{"formula": "Cd2ZnSeSTe", "sg": "Pmm2", "case": "S-site N (next to 2 Cd and 2 Zn), 1 out of 4", "xc": "PBE", "a [Å]": 4.061, "unit-cell parameter b [Å]": 4.295, "c-axis lattice parameter [Å]": 18.73, "mean dopant-site bond length (CN = 4) [Å]": 2.108, "volume change per atom [%]": -4.233}
{"formula": "NbIr3", "case": "(111) film, ~9 Å thick", "xc": "PBE", "a [Å]": 5.544, "avg. NN distance rNN [Å]": 2.666, "distance between the outermost atomic planes [Å]": 6.680}
{"formula": "rock-salt AgCl", "xc": "PBE", "a [Å]": 5.606, "mass density [g/cm^3]": 5.404, "avg. NN distance rNN [Å]": 2.803, "shortest interatomic contact [Å]": 2.803, "experiment": "a = 5.55 Å (cubic), density 5.6 g/cm³ (cerargyrite)"}
{"formula": "alpha-Cr", "xc": "PBE", "remark": "doubtful", "a [Å]": 2.848, "mass density [g/cm^3]": 7.478, "avg. NN distance rNN [Å]": 2.466, "shortest interatomic contact [Å]": 2.466, "experiment": "a = 2.87 Å (bcc, 298 K), density 7.14 g/cm³ (bcc, polycrystal, 293 K)"}
{"formula": "PdTaNbSe6", "sg": "Cm", "xc": "rVV10", "a [Å]": 12.67, "unit-cell parameter b [Å]": 3.427, "c-axis lattice parameter [Å]": 10.65}
{"formula": "CdPbSTe", "sg": "R3m", "case": "Pb-site Bi, 1 out of 7", "xc": "r2SCAN", "a [Å]": 4.263, "c-axis lattice parameter [Å]": 20.77, "mean dopant-site bond length (CN = 6) [Å]": 3.054, "volume change per atom [%]": 0.298}
{"formula": "ordered Ta0.5Nb0.5N", "sg": "Imm2", "xc": "PBEsol", "a [Å]": 2.885, "unit-cell parameter b [Å]": 2.887, "c-axis lattice parameter [Å]": 10.22}
{"formula": "HgIn", "sg": "R-3m", "case": "Zn substituting for In, 6.25% Zn", "xc": "PBE", "a [Å]": 3.613, "c-axis lattice parameter [Å]": 14.31, "mean dopant-site bond length (CN = 6) [Å]": 3.040, "volume change per atom [%]": -1.354}
{"formula": "ordered Hf0.5Ti0.5Si", "sg": "Pmc2_1", "xc": "PBEsol", "a [Å]": 3.697, "unit-cell parameter b [Å]": 5.107, "c-axis lattice parameter [Å]": 6.683, "mass density [g/cm^3]": 7.438, "avg. NN distance rNN [Å]": 2.521, "shortest interatomic contact [Å]": 2.420}
{"formula": "ordered Sn0.25Si0.25Ge0.5", "sg": "P3m1", "case": "Sn-site Ga, 1 out of 9", "xc": "PBEsol", "a [Å]": 4.091, "c-axis lattice parameter [Å]": 6.789, "mean dopant-site bond length (CN = 4) [Å]": 2.430, "volume change per atom [%]": -1.311}
{"formula": "W2Mo2SeTe7", "sg": "Pm", "xc": "r2SCAN+rVV10", "a [Å]": 6.229, "unit-cell parameter b [Å]": 3.473, "c-axis lattice parameter [Å]": 14.16}
{"formula": "In2SiGeO7", "sg": "Cm", "xc": "LDA", "remark": "doubtful", "a [Å]": 6.513, "average distance from Ge to its 4 nearest neighbors [Å]": 1.749}